DFT results

r2SCAN+rVV10 predicts that a 2-atom rhodium nucleus on the clean α-MoO3(010) surface (lowest flat-lying form) has a shortest Rh-Rh distance in the cluster of 2.53 angstrom, a shortest bond length to surface O of 1.99 angstrom, a Bader net charge on the supported cluster (positive = electron-deficient) of 1.03 e, a cluster net spin magnetic moment from Hirshfeld analysis of 1.8 Bohr magnetons and a cluster–support adhesion energy, E_adh (gas-phase cluster fixed in the adsorbed geometry as reference, positive for binding) of 5.28 eV.
r2SCAN+rVV10 gives Rh_5 on 2D hexagonal BN (monolayer) (lowest heaped or upright form) a shortest Rh-Rh distance in the cluster of 2.31 angstrom, a shortest bond length to surface N of 2.23 angstrom, a Bader net charge on the supported cluster (positive = electron-deficient) of 0.19 e, a cluster net spin magnetic moment from Hirshfeld analysis of 4.9 Bohr magnetons and a cluster–support adhesion energy, E_adh (gas-phase cluster fixed in the adsorbed geometry as reference, positive for binding) of 2.22 eV.
r2SCAN+rVV10 predicts that a 3-atom Rh cluster on a free monolayer of MoS2, with one top S in 16 missing (lowest heaped or upright form) has a shortest Rh-Rh distance in the cluster of 2.39 angstrom, a shortest bond length to surface S of 2.28 angstrom, a Bader net charge on the supported cluster (positive = electron-deficient) of 0.04 e, a cluster net spin magnetic moment from Hirshfeld analysis of 2.6 Bohr magnetons and a cluster–support adhesion energy, E_adh (gas-phase cluster fixed in the adsorbed geometry as reference, positive for binding) of 5.32 eV.
r2SCAN+rVV10 gives Rh_6 on TiN(111) with the next N plane completely substituted by O (lowest heaped or upright form) (remark: an idealized termination) a shortest Rh-Rh distance in the cluster of 2.32 angstrom, a shortest bond length to surface O of 2.06 angstrom, a Bader net charge on the supported cluster (positive = electron-deficient) of 1.25 e, a cluster net spin magnetic moment from Hirshfeld analysis of 5.8 Bohr magnetons and a cluster–support adhesion energy, E_adh (gas-phase cluster fixed in the adsorbed geometry as reference, positive for binding) of 4.43 eV.
r2SCAN+rVV10 predicts that Rh_4 on α-cristobalite SiO2(101) with 4.9 F/nm² (lowest heaped or upright form) has a shortest Rh-Rh distance in the cluster of 2.40 angstrom, a shortest bond length to surface F of 2.13 angstrom, a Bader net charge on the supported cluster (positive = electron-deficient) of 0.31 e, a cluster net spin magnetic moment from Hirshfeld analysis of 0.1 Bohr magnetons and a cluster–support adhesion energy, E_adh (gas-phase cluster fixed in the adsorbed geometry as reference, positive for binding) of 1.46 eV.